Calculated properties

r2SCAN gives tetragonal SrPt2Al2 (P4/nmm) an average volume per atom of 20 A^3/atom.
HSE06+D3 gives K2O (P63/mmc) a formation energy per atom of -1.1 eV atom⁻¹. Experiment gives K2O (Fm-3m) a formation enthalpy of -361.5 kJ/mol (298 K).
r2SCAN gives orthorhombic SrMg4Ge (Cmcm) a net magnetic moment μ of 0.0 Bohr magnetons per atom.
r2SCAN gives rhombohedral Ag3BeTeI3 (R3m) an average volume per atom of 32 A^3/atom.
phonons alone in PBEsol, at 300 K predicts that trigonal LaAl2Ge2 (P-3m1) has an electron mean free path λ (300 K) of 8.3 nm.
r2SCAN predicts that tetragonal Ba2FeNbO6 (P4/mmm) has a formation energy per atom of -2.8 eV atom⁻¹.
r2SCAN gives tetragonal Cs3In4Ga5 (I-4m2) an average volume per atom of 30 A^3/atom.
G0W0@r2SCAN gives chalcopyrite ZnSiAs2 (I-42d) a smallest direct quasiparticle gap from G0W0 on top of r2SCAN of 1.93 eV and a smallest vertical gap minus band gap by single-shot GW on r2SCAN orbitals of 0.00 eV. When ZnSiAs2 (I-42d) is measured, the smallest direct gap is 2.13 eV (300 K, A transition, electroreflectance).
r2SCAN+D4 predicts that monoclinic AgBiI4 (P2/m) has a formation energy per atom of -0.4 eV atom⁻¹.
r2SCAN+rVV10 predicts that cubic K2TeBr6 has a density of 3.80 g/cm^3, an energy relative to competing phases of 23 meV/atom and a cohesive energy E_c of 2.60 eV atom⁻¹.
r2SCAN predicts that cubic CoNi3Be4 (Im-3m) has an average volume per atom of 9 A^3/atom.
PET-OMAD predicts that orthorhombic NbPtGe (Pnma) has a MLIP-predicted thermal pressure coefficient αK_T at 300 K of 6.20 MPa/K.
r2SCAN+rVV10 predicts that tetragonal CsHS (P4/nmm) has a formation energy per atom of -1.0 eV atom⁻¹. As measured, CsHS (Pm-3m) has a formation enthalpy of -263.2 kJ/mol.
HSE06 predicts that LaBi3O4S2 (Pc) has a calculated smallest direct band-gap energy E_g,dir of 3.03 eV.
anisotropic Eliashberg theory in PBEsol gives hexagonal SrYAl2Si2 (P6_3/mmc) an anisotropic Eliashberg T_c of 0.0 K.
r2SCAN gives trigonal Zr3C2 (P-3m1) a formation energy per atom of -0.8 eV atom⁻¹.
PBEsol gives BaRu2Sb2 (I4/mmm) (wavelength: 633, thickness: 10) a b* of 11, a C* (CIE L*C*h) of 11, an integrated solar absorptance A_sol of an optically flat surface of 51 %, a visible light transmittance of a film 10 nm thick of 30 %, a bandwidth of hyperbolic dispersion of 0.00 eV and a polarization contrast in reflectance at 633 nm of 10 points.
r2SCAN gives orthorhombic Na5AsS4F2 (Amm2) a net magnetic moment μ of 0.0 Bohr magnetons per atom.
r2SCAN+rVV10 gives hexagonal Y2Zn6Ge3 (P-62m) a density of 6.77 g/cm^3, an energy relative to competing phases of 9 meV/atom, a cohesive energy E_c of 3.26 eV atom⁻¹ and a Fermi-level density of states of 0.15 per eV per atom.
PBEsol predicts that orthorhombic TlBi2 (Cmmm) has a net magnetic moment μ of 0.0 Bohr magnetons per atom.
rev-vdW-DF2 predicts that NaSbI4 (C2/m) has a formation energy per atom of -0.6 eV atom⁻¹.
r2SCAN predicts that monoclinic GaGeVO6 (C2) has a net magnetic moment μ of 0.0 Bohr magnetons per atom.
r2SCAN predicts that tetragonal Ni2FeSi (P4/mmm) has a maximum atomic magnetic moment μ_max of 2.66 μB, a magnetisation μ_0M of 0.00 T, a magnitude of the spin polarization at the Fermi level of 0.0 % and a lowest energy among non-FM spin configurations, referenced to FM of -25 meV per magnetic atom.
r2SCAN+rVV10 gives rhombohedral Bi2SeS2 (R-3m) a lowest Γ-point optical vibrational wavenumber of 42 cm-1, a highest zone-centre phonon wavenumber with the longitudinal-optical (LO) correction of 260 cm-1 and a mean polar phonon frequency of 85 cm-1.